DFT results

Compound; Space group; Theory; Result
Mg4SeTe3; No. 160; HSE06; lowest optical phonon at the zone centre (negative if imaginary) 32.65 cm⁻¹
MoB; I41/amd; LDA; density of states within about 0.2 eV of the Fermi level 0.327 states/eV per atom